Calculated properties

Task: estimate the HSE06 result for monoclinic CaLa$_2$SnO$_6$ [No. 14].
Answer: calculated least direct gap 6.18 eV

Q: What does r²SCAN give for ZnUO4 [P21/c]?
A: The shear modulus is 45 GPa and the Young's modulus is 121 GPa.

Q: What does a calculation of effective masses (r²SCAN on HSE06's structure, without spin-orbit coupling) give for monoclinic MgZnAl$_2$GeTe$_3$ [No. 7]?
A: The distance from the holes' edge to the other spin's is 0.00 eV.

Task: estimate the DD-r²SCANH with spin-orbit coupling result for ZnBeTe2 [Pmc21].
Answer: excess of the least direct gap over the band gap by DD-r2SCANH 0.31 eV

Task: estimate the r²SCAN+rVV10 result for a (10-17)-oriented rhombohedral CaPbTe$_2$ surface [No. 166].
Answer: surface energy 0.46 J/m2

Q: What does r²SCAN+rVV10 give for Sr3(BO3)P [P63/mmc]?
A: The formation energy is -2.61 eV/atom.

Task: estimate the r²SCAN+rVV10 result for cubic BaPb$_3$ [No. 221] (no spin).
Answer: formation energy -0.47 eV/atom
Measurements on BaPb3 (R-3m) find a formation enthalpy of -0.456 eV/atom.

Q: What does r²SCAN give for monoclinic Au$_5$Ga$_6$Al$_6$Si [No. 8]?
A: The bulk modulus is 102 GPa.

Q: What does HSE06 give for rhombohedral NaBiO$_3$ (sodium metabismuthate) [No. 167]?
A: The calculated least direct gap is 2.67 eV, the calculated band gap with spin-orbit coupling is 2.68 eV, the density is 6.36 g/cm³ and the energy above competing phases is 12 meV/atom.
In experiments on NaBiO3 (R-3), the band gap is 2.6 eV and the density is 6.5 g/cm³ (given as relative density).

Q: What does r²SCAN+rVV10 give for TlSe2 [I-42d]?
A: The volume is 30.4 Å³/atom.

Task: estimate the r²SCAN result for triclinic nickel(II) metavanadate.
Answer: shear modulus 64 GPa and Young's modulus 162 GPa

Q: What does r²SCAN give for Ba3PtN [Cmcm]?
A: The net magnetic moment is 0.00 μB/atom.

Q: What does r²SCAN give for hexagonal CsZr$_9$Se$_{12}$ [No. 189]?
A: The density is 5.43 g/cm³, the energy above competing phases is 191 meV/atom, the cohesive energy is 5.14 eV/atom and the states at Fermi level is 0.47 per eV per atom.

Q: What does r²SCAN give for a (001)-oriented tetragonal ScIr$_2$Si$_2$ surface [No. 139]?
A: The adsorption energy of whole H2O in r2SCAN is -1.06 eV.

Q: What does r²SCAN+U+rVV10 give for triclinic Co$_2$TiSi$_4$O$_{12}$ [No. 2]?
A: The density is 3.47 g/cm³ and the energy above competing phases is 50 meV/atom.

Q: What does r²SCAN give for cubic Ir$_2$Si [No. 225]?
A: The shear modulus is 72 GPa and the Young's modulus is 199 GPa.